Calculated properties

Within SevenNet-0 (machine-learned potential), rhombohedral LiBiO3 (No. 148) is found to have a volume of 13.1 Å³ per atom.

Within GGA-PBE, monoclinic YScTa2O8 (No. 5) (+1.5% biaxial strain parallel to (001)) is found to have a volume of 12.1 Å³ per atom.

orthorhombic CaSrHf2O6 (No. 25) was studied in MACE-MPA-0 (machine-learned potential), where its volume equals 14.2 Å³ per atom.

monoclinic Hf2WMoN4 (No. 12) (under 1.5 GPa) was studied in r2SCAN meta-GGA, where its volume equals 10.8 Å³ per atom.